Simulation summary

| Crystal | Case | Theory | Remark | Result |
|---|---|---|---|---|
| single Ag atom on free-standing graphene with a single C vacancy (biaxial tension, 4%) | at the transition state for passing through | r2SCAN+rVV10 | - | out-of-plane distance from the centre plane of the sheet 0.00 Å; Q<sub>B</sub>(Ag) 0.56 e; local magnetic moment on the Ag atom from Hirshfeld partitioning 0.10 Bohr magnetons; net spin moment 1 Bohr magnetons; minimum Ag–C separation 1.87 Å; deformation energy of the sheet 1.61 eV |
| one Au atom on suspended single-layer h-BN with a double vacancy | where it lands | r2SCAN+rVV10 | this method missed its lab check | out-of-plane distance from the centre plane of the sheet 0.52 Å |
| In single atom on defective free-standing 1H-MoS<sub>2</sub> monolayer with one missing Mo atom | where it lands | r2SCAN+rVV10 | this method missed its lab check | out-of-plane distance from the centre plane of the sheet 3.37 Å |
| isolated Au atom on free-standing monolayer 1H-MoS<sub>2</sub> containing a tilt grain boundary of misorientation angle 21.8° made of 5- and 7-membered rings with S-S homoelemental bonds | at the transition state for passing through | r2SCAN+rVV10 | - | out-of-plane distance from the centre plane of the sheet 2.25 Å; Q<sub>B</sub>(Au) 0.30 e; minimum Au–S separation 2.37 Å; minimum Au–Mo separation 2.94 Å; deformation energy of the sheet 0.72 eV |
| one Ni atom on free-standing monolayer 1H-WSe2 with two neighbouring empty Se columns | where it lands | r2SCAN+rVV10 | this method missed its lab check | out-of-plane distance from the centre plane of the sheet 1.72 Å |
| single Xe atom on freestanding graphene with a pore formed by removing one C₆ ring and replacing the 6 edge atoms with O | at the transition state for passing through | r2SCAN+rVV10 | - | out-of-plane distance from the sheet's midplane 0.00 Å; in-plane distance from the defect centre 0.00 Å; Bader effective charge of Xe 0.07 e; shortest guest–sheet Xe–O distance 2.88 Å; pore dilation (average lateral displacement of the closest sheet atoms away from the guest species) 0.05 Å; maximum atomic displacement in the sheet 0.05 Å |
| single Sr adatom on a free-standing pristine hexagonal SiO<sub>2</sub> bilayer | where it lands | r2SCAN+rVV10 | this method missed its lab check | out-of-plane distance from the centre plane of the sheet 3.14 Å |
| one Cu atom on a free-standing trigonal-prismatic (1H) TaS<sub>2</sub> monolayer lacking one S atom in the upper face and the S atom directly beneath it | where it lands | rev-vdW-DF2 | the same calculation in r2SCAN+rVV10 missed its lab check | out-of-plane distance from the centre plane of the sheet 1.78 Å |